HgKC₃N₃S₃ (P2₁/m, #11), B at the C position (BC) (site 3 of 3), 1 out of 12; r2SCAN+rVV10; net spin magnetisation per cell: 1 Bohr magnetons; max. atomic spin moment m_s: 0.351 Bohr magnetons
Zn₂Ca₃Sr (P4mm, #99), Al at the Zn position (AlZn) (next to 4 Ca and 4 Sr), 1 out of 8; HSE06; substitutional energy: 0.04 eV
RhPdO2 (R-3m), neutral Rh-on-Pd antisite, 28-atom cell, from the pure elements; PBEsol; defect formation energy: 0.52 eV
TaCu₂LiSe₄ (P4̄2m, #111); PBEsol; formation energy per atom: -0.64 eV per atom
(112̄0)-oriented Al₃InAs₄ surface (P3m1, #156), 4.1 Å thick layer; r2SCAN; electron affinity: 3.59 eV
Ti₆NO (R3̄, #148), F at the O position (FO), 1 out of 4; PBEsol; substitutional energy: 2.29 eV
Zn₃Mg₂S₄Se (Cm, #8), neutral S monovacancy (VS) (site 4 of 4), cell size N_atoms = 30; RS-DDH; calculated widest band gap in the vicinity of the Fermi level: 3.123 eV; calculated E_gap (HOMO-LUMO): 3.123 eV
Hf₂SSe₃ (P2/m, #10); r2SCAN; electron effective mass m*: 0.48 m_0